formula	case	theory	remark	stable charge from the valence band maximum to the conduction band minimum of Si0.75Ge0.25 [e]
a Si dangling bond (backed by three O) with added H near the interface of SiO2 on Si0.75Ge0.25(001) strained to Si	3.6 Å into the amorphous SiO2 from interface 2	HSE06	one site in one model; shallow levels aren't counted; a lower structure may be missing	0.00
interstitial H near the interface of HfO2/SiO2 on Si0.75Ge0.25(001) strained to Si	1.3 Å into the amorphous SiO2 from interface 1, the upper (001) face of Si0.75Ge0.25 against SiO2, bonded to 1 Si at charge +1, bonded to 1 Si at charge -1	TASK	one site in one model; shallow levels aren't counted	-1
B on Si's site near the interface of pseudomorphic Si0.75Ge0.25 on Si(001)	3.4 Å into the Si from interface 1	TASK	one site in one model; shallow levels aren't counted	-1